At the r²SCAN level, a neutral copper-on-zinc antisite defect (CuZn) in Hf$_{3}$Cu$_{2}$Zn$_{3}$ [P$\bar{6}$2m] (supercell size: 24 atoms) shows a N(E) within ~0.4 eV of E$_{F}$ of 0.713 states/eV per atom.
According to vdW-DF2, Ti$_{5}$Ta [P2/m] has a N(E) within ~0.4 eV of E$_{F}$ of 1.726 states/eV per atom.
At the r²SCAN+SOC level, substitutional scandium on the zirconium site (ScZr) (3-fold site) in Zr$_{3}$C$_{2}$Sn [P6$_{3}$/mmc] (on 1 of 18 sublattice sites) shows a N(E) within ~0.4 eV of E$_{F}$ of 0.247 states/eV per atom.
At the HSE06 level, Na$_{2}$CoS$_{2}$ [Ibam] shows a N(E) within ~0.4 eV of E$_{F}$ of 0.000 states/eV per atom and a maximum atom-resolved spin moment of 2.454 μ_B.